Calculated properties

| Compound | Space group | Case | Functional | out-of-plane strain normal to (0001) [%] |
|---|---|---|---|---|
| ordered Mg<sub>0.5</sub>Cd<sub>0.5</sub>Te | R3m, rhombohedral | (0001) biaxial strain, ε = +1.5% | DFT-PBEsol | -1.275 |
| HfZr<sub>3</sub>C<sub>3</sub>N | R3m, rhombohedral | (0001) biaxial strain, ε = +2.4% | DFT (r2SCAN) | -1.168 |
| ordered CdSe<sub>0.2</sub>Te<sub>0.8</sub> | R3m, rhombohedral | (0001) biaxial strain, ε = -3.6% | DFT-PBEsol | 3.174 |
| ZrSnS3Se | P3m1 | -3.6% biaxial strain in the (0001) plane | PBE+D3(BJ) | 1.899 |
| Co<sub>3</sub>NiSi<sub>4</sub> | R3, rhombohedral | (0001) biaxial strain, ε = -3% | DFT-PBEsol | 2.587 |
| β-GaS | P6<sub>3</sub>/mmc, hexagonal | (0001) biaxial strain, ε = +1.5% | PBE+D3(BJ) | -0.766 |
| MgAl<sub>2</sub>S<sub>2</sub>Se<sub>2</sub> | R-3m, rhombohedral | (0001) biaxial strain, ε = -2.4% | PBE+D3(BJ) | 1.183 |
| TlGaSeTe | P-6m2, hexagonal | (0001) biaxial strain, ε = +3% | PBE+D3(BJ) | -2.341 |
| alpha-LiAlO2 | R-3m | +2.4% biaxial strain in the (0001) plane | DFT-PBEsol | -0.603 |
| InGa5SbAs5 | P3m1 | -1% biaxial strain in the (0001) plane | DFT (r2SCAN) | 0.420 |
| InGaAlSb<sub>3</sub> | P3m1, trigonal | (0001) biaxial strain, ε = +1.5% | DFT-PBE | -0.756 |
| TiO<sub>2</sub> | P3<sub>2</sub>21, trigonal | (0001) biaxial strain, ε = +0.8% | DFT-PBE | -1.053 |
| ordered Mg<sub>0.5</sub>Zn<sub>0.5</sub>Te | P3m1, trigonal | (0001) biaxial strain, ε = -2.4% | DFT-PBEsol | 1.652 |
| Nb4BPTe2 | P-3m1 | -0.75% biaxial strain in the (0001) plane | DFT-PBE | 0.878 |
| NiAs-type NiTe | P63/mmc | -0.5% biaxial strain in the (0001) plane | DFT-PBEsol | 0.476 |
| BaSrLaRuO6 | R3 | -4.5% biaxial strain in the (0001) plane | DFT-PBE | 9.511 |
| ScIn<sub>2</sub>GaO<sub>6</sub> | R3, rhombohedral | (0001) biaxial strain, ε = +3% | DFT-PBE | -2.545 |
| KSbN<sub>2</sub>O<sub>8</sub> | R-3, rhombohedral | (0001) biaxial strain, ε = +3% | DFT-PBE | -3.070 |
| Ti<sub>4</sub>MoN<sub>5</sub> | R-3m, rhombohedral | (0001) biaxial strain, ε = +2% | DFT-PBE | -1.602 |
| 1T-TaSe2 | P-3m1 | -1% biaxial strain in the (0001) plane | PBE+D3(BJ) | 0.560 |
| trigonal InGaAl2N4 | P3m1, trigonal | +2% (0001) biaxial strain | DFT-PBE | -1.022 |
| La3Ag3Si2Ge | P-6 | +0.5% biaxial strain in the (0001) plane | DFT (r2SCAN) | -0.404 |
| BaHfNi<sub>4</sub>Al<sub>6</sub> | P6/mmm, hexagonal | (0001) biaxial strain, ε = -2.4% | DFT-PBEsol | 1.532 |
| MgCdZnO<sub>3</sub> | P3m1, trigonal | (0001) biaxial strain, ε = -0.5% | DFT-PBEsol | 0.538 |